Calculated properties

Crystal; Theory; Remark; Result
P6₃/mcm Ta₅N₆(0001) grown on P6₃/mmc Zr(0001); r2SCAN+rVV10; -; "work of separation (WoS) 2.70 J/m2; shortest distance across the interface 2.25 Å; Φ(Ta₅N₆) − Φ(Zr) -0.40 eV"
Cmcm TiSi2(001) on P-3m1 CaMg2As2(10-11); r2SCAN+rVV10; this method failed a lab check: work of separation; work of separation (WoS) 0.88 J/m2